Computed values

r2SCAN predicts that FrUSbO$_6$ in Imma, orthorhombic has a volume of 17.4 Å³/atom. r²SCAN+U+rVV10 predicts that KCoMnCl5 in C2/c has an electron effective mass of 34.00 m_e. r2SCAN gives Ca$_3$AgGe$_3$ in Cmcm, orthorhombic a mean Bader charge (Ca) of 1.37 e, a mean Bader charge (Ag) of -0.43 e and a mean Bader charge (Ge) of -1.23 e. r2SCAN predicts that ordered Hf$_{0.25}$Ti$_{0.75}$As$_{0.5}$P$_{0.5}$ in P3m1, trigonal has a volume of 16.9 Å³/atom. r²SCAN+U+rVV10 gives Na$_2$Mn$_3$Br$_8$ in R$\bar{3}$m, rhombohedral a mean Bader charge (Na) of 0.88 e, a mean Bader charge (Mn) of 1.36 e and a mean Bader charge (Br) of -0.73 e. r²SCAN+rVV10 gives C$_6$H$_{10}$N$_8$O$_8$Zn$_3$ in P2$_1$/c, monoclinic an elastic constant (C11) of 58.8 GPa, an elastic constant (C12) of 27.7 GPa, an elastic constant (C13) of 17.1 GPa, an elastic constant (C22) of 98.6 GPa, an elastic constant (C23) of 9.6 GPa and an elastic constant (C33) of 39.3 GPa. r2SCAN gives LiScPdAl in F$\bar{4}$3m, cubic a formation energy of -0.67 eV/atom. r2SCAN predicts that BiMgTeO$_6$ in P$\bar{3}$1c, trigonal has a plasma frequency of 2.49 eV, a rms Fermi velocity of 3.41 ×10⁵ m/s, a resistivity times mean free path of 28.8 ×10⁻¹⁶ Ω m², a lowest plasma frequency of 2.28 eV, a highest plasma frequency of 2.86 eV and a resistivity times mean free path along best axis of 23.1 ×10⁻¹⁶ Ω m². r2SCAN gives MgIn$_3$ in I4/mmm, tetragonal a nearest neighbours (In–In) of 3.22 Å and a nearest neighbours (Mg–In) of 3.22 Å. r2SCAN predicts that LiAgF$_4$ in C2/c, monoclinic has a shear modulus of 22.1 GPa, a Young's modulus of 56.2 GPa, a Poisson ratio of 0.27, a density of 4.41 g/cm³, a hydrostatic bulk modulus of 38.4 GPa and a universal anisotropy index of 1.0. r2SCAN gives Pd$_3$Zn in I4/mmm, tetragonal a shear modulus of 40.9 GPa, a Young's modulus of 114 GPa, a Poisson ratio of 0.39, a density of 11 g/cm³, a hydrostatic bulk modulus of 170 GPa and a universal anisotropy index of 2.3. r2SCAN predicts that NdRuAsO in P4/nmm has a states at the Fermi level per eV per atom of its element (Nd 5d) of 0.058, a states at the Fermi level per eV per atom of its element (Ru 4d) of 0.66, a states at the Fermi level per eV per atom of its element (As 4s) of 0.002, a states at the Fermi level per eV per atom of its element (As 4p) of 0.11 and a states at the Fermi level per eV per atom of its element (O 2p) of 0.014. r2SCAN predicts that La$_2$Pt$_2$Al in C2/c, monoclinic has a reflectance (450 nm) of 44 %, a reflectance (550 nm) of 55 %, a reflectance (633 nm) of 61 % and a reflectance (650 nm) of 62 %. r2SCAN predicts that Ti$_3$Al$_4$C$_6$ in R$\bar{3}$m, rhombohedral has a mean Bader charge (Ti) of 1.81 e, a mean Bader charge (Al) of 2.39 e and a mean Bader charge (C) of -2.50 e. r²SCAN+U+rVV10 gives TlCuCoCl5 in P1 an electron mass (at 14° from c) of 24 m_e and an electron mass (at 6° from b) of 46 m_e. r²SCAN+rVV10 gives Pd$_2$IrTe$_6$ in P$\bar{3}$1m, trigonal an interband ε2 (3 eV) of 11 and an interband ε2 (5 eV) of 4.5.